DFT-PBEsol predicts that NiAs-type NiBi in P6_3/mmc has a cell volume per atom of 18.9 Å^3/atom. PBE+U gives tetragonal LiCuFeF6 (lithium copper iron fluoride) in P4_2nm a ΔHf of -2.49 eV per atom.